LDA run on HfMn₂ in #194, -1% equibiaxial strain in (112̄0) finished: D(E) averaged from about 0.4 eV below to about 0.4 eV above E_F = 1.286 states/eV per atom, strain energy per atom = 2.087 meV per atom, mean in-plane stress σ_∥ (positive = tensile) = -2.476 GPa